[ωB97M-V/SMD//B3LYP-D4] second transition state in the aqueous cleavage of the Si-O bond of Si(CH(CH3)2)(OH)2-OSiH3 (a cluster model of a low-k film or a silane's monolayer) by OH⁻, 3 further explicit waters, etchant at 1 mol/L, associative path; at this point: Si-O breaks: bond order (Wiberg) of the Si–O linkage to the departing fragment = 0.25, partial charge on the central Si from IAO population analysis = 1.76 e, IAO charge on the leaving O = -1.05 e
[ωB97M-V/SMD//B3LYP-D4] the fourth intermediate in the aqueous cleavage of the Si-O bond of SiF3-OSiF3 (a cluster model of SiO2) by HF2⁻, 3 further explicit waters, etchant at 1 mol/L, associative path; at this point: adduct: bond order (Wiberg) of the Si–O linkage to the departing fragment = 0.49, partial charge on the central Si from IAO population analysis = 2.00 e, IAO charge on the leaving O = -1.04 e
[ωB97M-V/SMD//B3LYP-D4] transition state in the aqueous cleavage of the Si-O bond of Si(OSiH3)2(CH3)-OSiH3 (a cluster model of a low-k organosilicate) by H3PO4 with H3O⁺, 3 further explicit waters, etchant at 1 mol/L, its parts already together, direct path with no adduct; at this point: Si-O forms, Si-O breaks and 2 H transfers: bond order (Wiberg) of the Si–O linkage to the departing fragment = 0.47, partial charge on the central Si from IAO population analysis = 1.76 e, IAO charge on the leaving O = -0.92 e, forming-bond Si–O Wiberg index = 0.33
[ωB97M-V/SMD//B3LYP-D4] the transition state in the aqueous cleavage of the Si-O bond of Si(CH3)3-OSi(OH)3 (a cluster model of a silylated oxide or low-k film) by NH3, 3 further explicit waters, etchant at 1 mol/L, direct path with no adduct; at this point: Si-N forms and Si-O breaks: bond order (Wiberg) of the Si–O linkage to the departing fragment = 0.08, partial charge on the central Si from IAO population analysis = 1.50 e, IAO charge on the leaving O = -1.05 e, forming-bond Si–N Wiberg index = 0.54
[ωB97M-V/SMD//B3LYP-D4] second transition state in the aqueous cleavage of the Si-O bond of Si(OH)-O at a corner of the cube Si8O12, whose other corners bear H (a cluster model of SiO2) by OH⁻, 3 further explicit waters, etchant at 1 mol/L, associative path; at this point: Si-O breaks: bond order (Wiberg) of the Si–O linkage to the departing fragment = 0.22, partial charge on the central Si from IAO population analysis = 1.90 e, IAO charge on the leaving O = -1.04 e
[ωB97M-V/SMD//B3LYP-D4] third intermediate in the aqueous cleavage of the Si-O bond of Si(OH)3-OSn(OH)3 (a cluster model of a silicate of Sn) by water (helped by H3PO4), 3 further explicit waters, etchant at 1 mol/L, associative path; at this point: adduct: bond order (Wiberg) of the Si–O linkage to the departing fragment = 0.44, partial charge on the central Si from IAO population analysis = 1.89 e, IAO charge on the leaving O = -0.84 e
[ωB97M-V/SMD//B3LYP-D4] third transition state in the aqueous cleavage of the Si-O bond of Si(OH)-O at a corner of the cube Si8O12, whose other corners bear H (a cluster model of SiO2) by HF with H3O⁺, 3 further explicit waters, etchant at 1 mol/L, its parts already together, associative path; at this point: Si-O breaks and H transfer: bond order (Wiberg) of the Si–O linkage to the departing fragment = 0.41, partial charge on the central Si from IAO population analysis = 1.92 e, IAO charge on the leaving O = -0.92 e
[ωB97M-V/SMD//B3LYP-D4] first transition state in the aqueous cleavage of the Si-O bond of Si(OH)3-OH by water (helped by H3PO4), 3 further explicit waters, etchant at 1 mol/L, associative path; at this point: Si-O forms and 2 H transfers: bond order (Wiberg) of the Si–O linkage to the departing fragment = 0.51, partial charge on the central Si from IAO population analysis = 1.89 e, IAO charge on the leaving O = -0.77 e, forming-bond Si–O Wiberg index = 0.37
[ωB97M-V/SMD//B3LYP-D4] the first transition state in the aqueous cleavage of the Si-O bond of Si(OH)2-O in the ring Si(OH)2O(SiH2O)4 (a cluster model of SiO2) by HF with H3O⁺, 3 further explicit waters, etchant at 1 mol/L, its parts already together, associative path; at this point: Si-F forms and H transfer: bond order (Wiberg) of the Si–O linkage to the departing fragment = 0.64, partial charge on the central Si from IAO population analysis = 1.92 e, IAO charge on the leaving O = -1.03 e, forming-bond Si–F Wiberg index = 0.21
[ωB97M-V/SMD//B3LYP-D4] first intermediate in the aqueous cleavage of the Si-O bond of Si(OH)2F-OH by HF, 3 further explicit waters, etchant at 1 mol/L, associative path; at this point: adduct: bond order (Wiberg) of the Si–O linkage to the departing fragment = 0.67, partial charge on the central Si from IAO population analysis = 1.96 e, IAO charge on the leaving O = -0.89 e
[ωB97M-V/SMD//B3LYP-D4] second transition state in the aqueous cleavage of the Si-O bond of SiF3-OH by H3PO4, 3 further explicit waters, etchant at 1 mol/L, associative path; at this point: Si-O forms: bond order (Wiberg) of the Si–O linkage to the departing fragment = 0.64, partial charge on the central Si from IAO population analysis = 2.01 e, IAO charge on the leaving O = -0.84 e, forming-bond Si–O Wiberg index = 0.06
[ωB97M-V/SMD//B3LYP-D4] first transition state in the aqueous cleavage of the Si-O bond of Si(OSi(OH)3)(OH)2-OSi(OH)3 (a cluster model of SiO2) by HF2⁻, 3 further explicit waters, etchant at 1 mol/L, associative path; at this point: Si-F forms and H transfer: bond order (Wiberg) of the Si–O linkage to the departing fragment = 0.68, partial charge on the central Si from IAO population analysis = 1.91 e, IAO charge on the leaving O = -1.02 e, forming-bond Si–F Wiberg index = 0.28
[ωB97M-V/SMD//B3LYP-D4] first transition state in the aqueous cleavage of the Si-O bond of Si(OSiH3)(OH)2-OSiH3 (a cluster model of SiO2) by water (helped by ethylenediamine), 3 further explicit waters, etchant at 1 mol/L, associative path; at this point: Si-O forms and 2 H transfers: bond order (Wiberg) of the Si–O linkage to the departing fragment = 0.58, partial charge on the central Si from IAO population analysis = 1.85 e, IAO charge on the leaving O = -1.04 e, forming-bond Si–O Wiberg index = 0.41
[ωB97M-V/SMD//B3LYP-D4] third transition state in the aqueous cleavage of the Si-O bond of Si(OH)F2-OH by F⁻, 3 further explicit waters, etchant at 1 mol/L, associative path; at this point: 2 H transfers: bond order (Wiberg) of the Si–O linkage to the departing fragment = 0.47, partial charge on the central Si from IAO population analysis = 1.94 e, IAO charge on the leaving O = -0.81 e
[ωB97M-V/SMD//B3LYP-D4] intermediate in the aqueous cleavage of the Si-O bond of Si(CH3)3-OH (a cluster model of a low-k organosilicate) by F⁻, 3 further explicit waters, etchant at 1 mol/L, associative path; at this point: adduct: bond order (Wiberg) of the Si–O linkage to the departing fragment = 0.46, partial charge on the central Si from IAO population analysis = 1.56 e, IAO charge on the leaving O = -0.86 e, Si–F Wiberg index for the newly created bond = 0.34
[ωB97M-V/SMD//B3LYP-D4] second transition state in the aqueous cleavage of the Si-O bond of Si(OSiH3)2(CH3)-OSiH3 (a cluster model of a low-k organosilicate) by HF with H3PO4, 3 further explicit waters, etchant at 1 mol/L, its parts already together, associative path; at this point: 2 H transfers: bond order (Wiberg) of the Si–O linkage to the departing fragment = 0.43, partial charge on the central Si from IAO population analysis = 1.80 e, IAO charge on the leaving O = -0.93 e
[ωB97M-V/SMD//B3LYP-D4] the first transition state in the aqueous cleavage of the Si-O bond of Si(OSiH3)(CH3)2-OSiH3 (a cluster model of a low-k organosilicate) by water, 3 further explicit waters, in pure water, associative path; at this point: Si-O forms: bond order (Wiberg) of the Si–O linkage to the departing fragment = 0.56, partial charge on the central Si from IAO population analysis = 1.67 e, IAO charge on the leaving O = -1.00 e, forming-bond Si–O Wiberg index = 0.41
[ωB97M-V/SMD//B3LYP-D4] the first transition state in the aqueous cleavage of the Si-O bond of Si(OH)F2-OSiH3 (a cluster model of SiO2) by NH3, 3 further explicit waters, etchant at 1 mol/L, associative path; at this point: Si-N forms: bond order (Wiberg) of the Si–O linkage to the departing fragment = 0.75, partial charge on the central Si from IAO population analysis = 2.03 e, IAO charge on the leaving O = -1.01 e, forming-bond Si–N Wiberg index = 0.12
[ωB97M-V/SMD//B3LYP-D4] third transition state in the aqueous cleavage of the Si-O bond of SiF3-OSi(OH)3 (a cluster model of SiO2) by water (helped by H2PO4⁻), 3 further explicit waters, etchant at 1 mol/L, associative path; at this point: H transfer: bond order (Wiberg) of the Si–O linkage to the departing fragment = 0.43, partial charge on the central Si from IAO population analysis = 2.02 e, IAO charge on the leaving O = -0.90 e
[ωB97M-V/SMD//B3LYP-D4] TS1 structure on the aqueous-phase pathway for Si–O scission of Si(OSiH3)3-OH (a molecular model of SiO2) by the NH2O⁻ anion, 3 further explicit waters, etchant at 1 mol/L, associative path; at this point: Si-O forms: bond order (Wiberg) of the Si–O linkage to the departing fragment = 0.77, partial charge on the central Si from IAO population analysis = 1.89 e, IAO charge on the leaving O = -0.90 e, forming-bond Si–O Wiberg index = 0.19
[ωB97M-V/SMD//B3LYP-D4] first intermediate in the aqueous cleavage of the Si-O bond of Si(NHSiH3)2(OH)-OSiH3 (a cluster model of silicon oxynitride) by HF, 3 further explicit waters, etchant at 1 mol/L, associative path; at this point: adduct: bond order (Wiberg) of the Si–O linkage to the departing fragment = 0.52, partial charge on the central Si from IAO population analysis = 1.82 e, IAO charge on the leaving O = -1.02 e, Si–F Wiberg index for the newly created bond = 0.43
[ωB97M-V/SMD//B3LYP-D4] TS3 for Si–O cleavage by HF in the SiO2 cluster model Si(OSiH3)2(OH)-OSiH3 in aqueous solution, 3 further explicit waters, etchant at 1 mol/L, associative path; at this point: Si-O breaks: bond order (Wiberg) of the Si–O linkage to the departing fragment = 0.19, partial charge on the central Si from IAO population analysis = 1.96 e, IAO charge on the leaving O = -0.87 e
[ωB97M-V/SMD//B3LYP-D4] first transition state in the aqueous cleavage of the Si-O bond of SiF3-OSi(OH)3 (a cluster model of SiO2) by water (helped by NH4⁺), 3 further explicit waters, etchant at 1 mol/L, associative path; at this point: Si-O forms: bond order (Wiberg) of the Si–O linkage to the departing fragment = 0.75, partial charge on the central Si from IAO population analysis = 2.08 e, IAO charge on the leaving O = -1.02 e, forming-bond Si–O Wiberg index = 0.23
[ωB97M-V/SMD//B3LYP-D4] the first transition state in the aqueous cleavage of the Si-O bond of SiH3-OH by H3PO4, 3 further explicit waters, etchant at 1 mol/L, associative path; at this point: Si-O forms and 2 H transfers: bond order (Wiberg) of the Si–O linkage to the departing fragment = 0.52, partial charge on the central Si from IAO population analysis = 0.99 e, IAO charge on the leaving O = -0.89 e, forming-bond Si–O Wiberg index = 0.33